Crystal, Space group, Functional, Remark, Formation energy from the elements [eV/atom], experiment
GeSiC2, P3m1, r2SCAN, -, 0.44, -
rock-salt magnesium sulphide, Fm-3m, vdW-DF-cx, doubtful: it includes the strain energy of another functional's geometry, -1.62, formation enthalpy = -347 kJ/mol (298 K)
Sn3GeO4, P2/c, PBEsol, -, -1.13, -
Cr3N2, R-3c, r2SCAN, -, -0.31, -